Simulation summary

Formula	Space group	System	Functional	N(E) within ~0.4 eV of EF [states/eV per atom]
CuGePSe	R3m	-	HISS	0.043
La6GeTe5	C2/m	Br on the Te site (Br_{Te}) (site 3 of 3), 1 in 15	vdW-DF	0.637
MgSc4Cu5	P4/mmm	neutral Mg vacancy, 40-atom cell	SCAN+rVV10	0.667
In6P2As3Sb	P2/m	neutral P vacancy defect (Vac_{P}), 24-atom cell	WC	0.369
BaMg8Al4	I4/mmm	-	r²SCAN	0.361
LaRhNiSnAs	P4/nmm	neutral As vacancy defect (Vac_{As}), 30-atom cell	HSE	0.452
Mg3Sc4Hf	P4/mmm	-	r2SCAN+D3(BJ)-ATM	0.988
K2AuBr4	P4/mmm	neutral antisite Au on the Br sublattice (Au_{Br}), 28-atom cell	HSE	0.149